{"compound": "SnSi2O6", "space_group": "C2/c", "method": "HSE06", "calculated energy band gap [eV]": 5.2}
{"compound": "Mo2Zr2C3As", "space_group": "P6_3/mmc, No. 194", "method": "PBEsol", "net spin moment [μB per atom]": 0.0}
{"compound": "MgY2NSe2F", "space_group": "P2_1/m, No. 11", "method": "r2SCAN+rVV10", "ΔEf [eV per atom]": -2.4}
{"compound": "cadmium indium phosphide (Cd7InP16)", "space_group": "P1, No. 1", "method": "r2SCANh", "ΔEf [eV per atom]": -0.2}
{"compound": "iron tin antimonide (Fe14Sn9Sb)", "space_group": "Amm2, No. 38", "method": "r2SCAN", "remark": "with most of the surface rearranged", "weighted surface energy γ̄ (Wulff shape) [J/m²]": 0.56, "Wulff area fraction of the main facet family [%]": 52, "ECS flatness": 1.26, "elongation of the equilibrium crystal habit": 2.01, "sphericity (Wulff construction)": 0.83, "ΔEf (5 nm particle) [eV per atom]": 0.270}
{"compound": "praseodymium aluminum carbide (PrAl3C3)", "space_group": "P-6m2, No. 187", "method": "r2SCAN", "bulk modulus B0 [GPa]": 156}
{"compound": "uranium nickel silicide (UNiSi2)", "space_group": "Cmcm, No. 63", "system": "(001) facet", "method": "r2SCAN", "surface energy γ [J/m²]": 1.6}
{"compound": "thallium aluminum arsenide (TlAlAs2)", "space_group": "I-42d, No. 122", "method": "r2SCAN, harmonic", "min. optical phonon freq. at Γ (DFT-r2SCAN, neg. if imag.) [cm⁻¹]": 44, "highest optical phonon frequency at the Gamma point calculated with r2SCAN without LO/TO splitting [cm⁻¹]": 354, "lowest cell-doubling phonon frequency (r2SCAN, negative if imaginary) [cm⁻¹]": 34, "softest unstable phonon frequency calculated with the r2SCAN functional (negative, or 0 if there is none) [cm⁻¹]": 0, "highest lattice vibrational frequency from the r2SCAN meta-GGA [cm⁻¹]": 368, "average phonon frequency ⟨ω⟩ calculated with r2SCAN [cm⁻¹]": 176}
{"compound": "TiPtMg2Cs2Sb2O12", "space_group": "P-1, No. 2", "method": "HSE06", "calculated energy band gap [eV]": 3.3}
{"compound": "Cu2NbZrGeSi", "space_group": "I4mm, No. 107", "method": "r2SCAN", "ρ [g/cm³]": 7.56, "ΔE vs. competing phases [meV/atom]": 32, "cohesive energy [eV per atom]": 5.30, "DOS at the Fermi level [per eV per atom]": 0.30}
{"compound": "B1 ZnO", "method": "HSE06 with spin-orbit coupling where it matters, over all directions", "me* [m_e]": 0.23, "experimental value": "ZnO (P63mc): electron mass = 0.28 m_e (density-of-states)"}
{"compound": "copper rhenium oxide (CuReO4)", "space_group": "Cmcm, No. 63", "method": "r2SCAN", "net spin moment [μB per atom]": 0.0}
{"compound": "Ca2Cu2Zn intermetallic", "space_group": "Immm, No. 71", "system": "(100) facet", "method": "PBEsol", "workfunction [eV]": 2.4}
{"compound": "Ca3NaSiS3(010) slab", "space_group": "Pban, No. 50", "method": "r2SCAN", "surface energy γ [J/m²]": 0.5}
{"compound": "lithium copper fluoride (Li7CuF8)", "space_group": "Fm-3m, No. 225", "method": "r2SCAN", "volume [Å^3/atom]": 9}
{"compound": "Nd5NiBi2 intermetallic", "space_group": "Pbam, No. 55", "method": "r2SCAN", "bulk modulus B0 [GPa]": 52}
{"compound": "strontium lanthanum aluminum oxide (Sr2LaAlO5)", "space_group": "Ima2, No. 46", "method": "a calculation of Ce³⁺'s light (r2SCAN+U ΔSCF and a learned potential's force constants)", "spectral width of each of the two Ce³⁺ luminescence bands at T = 300 K [meV]": 291}
{"compound": "Al2PtRhNi2NaRbSi2", "space_group": "Pmm2, No. 25", "method": "r2SCAN+rVV10", "shear elastic modulus [GPa]": 26, "E [GPa]": 66}
{"compound": "terbium iron silicide (TbFeSi)", "space_group": "P4/nmm, No. 129", "system": "compare: mixture", "method": "LDA", "remark": "4f levels left out", "DFT-LDA bandgap Eg [eV]": 0.00}
{"compound": "barium palladium silicide (BaPdSi)", "space_group": "P2_13, No. 198", "system": "(201) facet", "method": "r2SCAN", "workfunction [eV]": 3.1}
{"compound": "Ga4Zn3HgAs4Te4", "space_group": "Pm, No. 6", "method": "r2SCAN+rVV10", "shear elastic modulus [GPa]": 32, "E [GPa]": 80}
{"compound": "gallium oxide (Ga4O5)", "space_group": "P-1, No. 2", "system": "no spin", "method": "r2SCAN", "calculated smallest direct gap [eV]": 1.86}
{"compound": "Ni3Si", "space_group": "Pm-3m", "system": "(221) surface, no spin", "method": "r2SCAN", "surface energy γ [J/m²]": 2.4}
{"compound": "NiPd5", "space_group": "P4/mmm", "system": "(100) surface", "method": "r2SCAN", "surface energy γ [J/m²]": 1.8}
{"compound": "Ta2Hg2O7 pyrochlore(331) slab", "method": "r2SCAN", "surface energy γ [J/m²]": 1.2}
{"compound": "rubidium hafnium fluoride (Rb2HfF6)", "space_group": "P-3m1, No. 164", "method": "r2SCAN", "net spin moment [μB per atom]": 0.0}
{"compound": "BiSn5Se6", "space_group": "P21/m", "method": "rev-vdW-DF2", "ΔEf [eV per atom]": -0.4}
{"compound": "GeSi3O8", "space_group": "P-4", "system": "N on O's site", "method": "the study of a defect (r2SCAN, against HSE06's band edges)", "defect formation energy at mid-gap under the most favorable growth conditions [eV]": 3.15}
{"compound": "chalcopyrite GaAgS2", "system": "face: (0 0 1)", "method": "r2SCAN+rVV10", "contribution of {001} to the surface area of the equilibrium crystal shape (ECS) [%]": 0.0}
{"compound": "AlIn2BAs4(102) slab", "space_group": "I-4, No. 82", "method": "r2SCAN", "surface energy γ [J/m²]": 0.7}
{"compound": "Mg5In4Ga2O24P4", "space_group": "C2/m, No. 12", "method": "HSE06", "calculated energy band gap [eV]": 4.7}
{"compound": "barium gallium tin antimonide (Ba2Ga6Sn9Sb2)", "space_group": "F-43m, No. 216", "system": "(100) facet", "method": "r2SCAN+rVV10", "remark": "may be polar", "surface energy γ [J/m²]": 0.7}